| Formula | Space group | System | Method | Remark | Result |
|---|---|---|---|---|---|
| surface-hydroxylated α-Al₂O₃(0001) with bridge-bonded OH at an areal density of 15.3 nm⁻² | - | band of the Mo-Cl stretch of Cl bonded to Mo (the lower in wavenumber of 2 such; one mode per cell) at the reacting site after the step O-MoCl4* + H2O → O-MoCl3(OH)* + HCl (earlier: MoCl5 binds at O-H and loses Cl as HCl), 1.4 nm² cell | rev-vdW-DF2 | not checked against measurements; the product may have lower forms; less sure, as it couples to atoms that were held | infrared intensity per cell for polarization perpendicular to the surface 0.7 km/mol |
| reaction Ru(dmpd)2* + O* → Ru(CH3C(CH)CHC(CH2)CH3)(dmpd)* + OH* on Ru(10-15) precovered with 5.9 O per nm² | - | 1.69 nm² cell, dmpd: 2,4-dimethylpentadienyl | rev-vdW-DF2 | this method missed its lab check on clean surfaces' barriers; the layer rearranges into a higher form than its reference, and a lower one may exist; the search may have missed a lower arrangement of the layer | ETS − EIS, with the reactants adsorbed separately as the initial state 1.66 eV |
| interstitial H in amorphous In-W-Zn oxide (In:W:Zn = 3:1:2) | - | 155-atom sample no. 6 | HISS + transition-state theory with r2SCAN prefactors | a learned potential made the glass; the activation energy is too high, to judge by measurements on In-Ga-Zn oxides | Arrhenius activation energy of the defect diffusivity (q = +1, 100–400 °C) 1.25 eV; common logarithm of the pre-exponential diffusion constant D₀ in cm² s⁻¹, charge state +1, 100 to 400 °C -0.9 |
| amorphous GeSe2 | - | one CH4 molecule, at one cell's lowest site, centred 3.45 Å from the nearest atom of the undisturbed glass, closest contact H to Se 2.98 Å | rev-vdW-DF2 on r2SCAN+rVV10 geometries | not checked against measurements; a learned potential made the glass | binding energy of the dissolved species in the host (free gas as zero, negative if bound) -0.30 eV |
| Ni₂Al₃ | P-3m1 | freestanding 1.4-nm-thick (11-20)-oriented thin film, 7 atomic layers, 300 K, current along [1-100] | RPBE on rescaled r2SCAN geometries | not checked against measurements | ballistic-limit G/W (chemical potential shift Δμ = -0.2 eV) 10.5 G₀/nm; ballistic-limit G/W (chemical potential shift Δμ = -0.1 eV) 10.2 G₀/nm; ballistic-limit G/W (chemical potential shift Δμ = +0.1 eV) 10.0 G₀/nm; ballistic-limit G/W (chemical potential shift Δμ = +0.2 eV) 10.3 G₀/nm |
| amorphous In-Zn-O with In:Zn = 2:1 | - | In atom (neighbours O at 2.03, 2.10 and 2.14 Å; nearest metal In at 3.08 Å; 2.28 Å from the defect) with the most spin in its sphere at an O vacancy holding one H (charge 0; as H on metal; the missing O was bonded to 3 In; nearest metals In at 1.8 Å, In at 2.3 Å, In at 2.3 Å, Zn at 3.1 Å and In at 3.5 Å) | r2SCAN | a learned potential made the glass; it may ionize in a larger cell; this form is never the stable one in HSE06 | local s spin magnetization inside the PAW sphere 0.075 electrons; on-site p spin magnetisation within the PAW radius 0.062 electrons; on-site d spin population (PAW sphere) 0.005 electrons |
| reaction Cu(hfac)2(g) + SiH(CH3)3(g) → Cu(s) + Si(CH3)3(OC(CF3)(CHC(CF3)(O)))(g) + Hhfac(g) | - | Hhfac: hexafluoroacetylacetone (enol), hfac: hexafluoroacetylacetonate | rev-vdW-DF2 | this method missed its lab check, putting depositions too far uphill | reaction energy from total electronic energies -1.58 eV; ΔG_rxn (200 °C, each gas at 1 bar) -1.68 eV; ΔG_rxn (300 °C, each gas at 1 bar) -1.71 eV; ΔG_rxn (400 °C, each gas at 1 bar) -1.75 eV |
| CaAu2 | Imma | (011) top surface, current in that plane and perpendicular to [100], single crystal with fully diffuse surfaces | r2SCAN + a Boltzmann size-effect model | not checked against measurements; its bulk resistivity comes from a calculation that missed its lab check | 295 K resistivity of a square nanowire, 5 nm × 5 nm cross-section 48.8 micro-ohm cm; 295 K resistivity of a square nanowire, 10 nm × 10 nm cross-section 32.1 micro-ohm cm; 295 K resistivity of a square nanowire, 20 nm × 20 nm cross-section 23.1 micro-ohm cm |
| pristine monoclinic HfO₂(001) | - | Cl atom (bonded to B) of intact adsorbed BCl3, coverage 0.95 per nm² | PBEsol ΔSCF on r2SCAN+rVV10 geometries | not checked against measurements; the surface is metastable, as it has a lower form; at best metastable, as a reacted form is lower; a bond of the surface opens | Cl 2p3/2 binding energy shift relative to Cl bonded to B in gas-phase BCl₃ -1.92 eV |
| a-InGaZnO₄ (6.9 OH/nm²) | - | Si atom (in Cl2HOSi; bonded to O and 2 Cl, and to O of the surface) of the adsorbed product of the step O-SiCl3* + H2O → O-SiCl2(OH)* + HCl (earlier: SiCl4 binds at O-H and loses Cl as HCl), coverage 0.86 per nm² | PBEsol ΔSCF on r2SCAN+rVV10 geometries | not checked against measurements; one small patch, and a learned potential made the glass; the surface is metastable, as it has a lower form; the product may have lower forms | Si 2p3/2 BE shift from Si with 4 bonded Cl neighbors in SiCl₄ vapor -2.69 eV |
| hexagonal GaN | - | point defect Li_Ga, charge -2, C3v symmetry | RPBE at r2SCAN's lattice | - | mean Li–N distance (defect Li to 4 N neighbours) 1.997 angstrom |
| Hf₀.₅Zr₀.₅O₂, tetragonal, S.G. P42/nmc, cation sites 6.25% Zn and 6.25% W | - | stress-free, one quasi-random Hf14Zr14Zn2W2O64 cell | HSE06 | the same calculation in r2SCAN+rVV10 missed its lab check; the tetragonal cell is distorted, and is tetragonal only on average; the cell is held, and may deform if free; linear only in small fields; functionals disagree widely | direction-averaged clamped-strain static permittivity 29.9; smallest principal value of εr^S (static) 18.8; middle eigenvalue of the static dielectric tensor at fixed strain 30.2; highest principal static relative permittivity at constant strain 40.7 |